Calculated properties

| crystal | space group | theory | result |
|---|---|---|---|
| SnSiF6 | #166 | harmonic phonons in HSE06+D3 (as a correction to r2SCAN+rVV10's) | minimum Γ-point optical mode frequency with the HSE06 hybrid functional (imaginary modes negative) -76 cm^-1; highest zone-centre mode wavenumber from HSE06 neglecting LO/TO splitting 718 cm^-1; HSE06 frequency of the lowest cell-doubling zone-boundary mode (imaginary modes shown as negative) -76 cm^-1; frequency of the most unstable phonon mode in HSE06 (negative, or 0 if all modes are stable) -76 cm^-1; maximum phonon frequency (HSE06) 833 cm^-1 |
| LiPN2 | I-42d | harmonic phonons in HSE06 (as a correction to r2SCAN's) | minimum Γ-point optical mode frequency with the HSE06 hybrid functional (imaginary modes negative) 319 cm^-1; highest zone-centre mode wavenumber from HSE06 neglecting LO/TO splitting 1085 cm^-1; minimum HSE06 phonon frequency at q-points that double the primitive cell (imaginary shown as negative) 147 cm^-1; frequency of the most unstable phonon mode in HSE06 (negative, or 0 if all modes are stable) 0 cm^-1; maximum phonon frequency (HSE06) 1201 cm^-1; HSE06 mean phonon frequency ⟨ω⟩ 584 cm^-1 |